Computed values

When the ligand swap between BCl3 and Si(CH3)3(N(CH3)2) in the gas phase, forming BCl2N(CH3)2 + SiCl(CH3)3 is calculated with ωB97M-V//ωB97X-D3(BJ), the Eckart tunneling factor at the highest transition state (100 °C) is 0.96, the Eckart tunneling factor at the highest transition state (200 °C) is 0.96, the Eckart tunneling factor at the highest transition state (300 °C) is 0.97 and the Eckart tunneling factor at the highest transition state (400 °C) is 0.97.

We ran ωB97M-V/SMD//B3LYP-D4 on the first intermediate in the aqueous cleavage of the Si-N bond of Si(OSiH3)(NH2)2-NHSiH3 (a cluster model of silicon oxynitride) by two HF (3 further explicit waters, etchant at 1 mol/L, its parts already together, associative path; at this point: adduct) and found that its Si-N Wiberg bond order (bond to the leaving group) is 0.77, its intrinsic atomic orbital charge on the central Si is 1.81 e, its intrinsic atomic orbital charge on the leaving N is -1.19 e and its Si-F Wiberg bond order (new bond) is 0.46.